| formula | space group | case | theory | cell volume per atom [Å3/atom] |
|---|---|---|---|---|
| CdZnSeTe | P3m1, #156 | biaxially strained by -4.5% in the (0001) plane | LDA | 26.2 |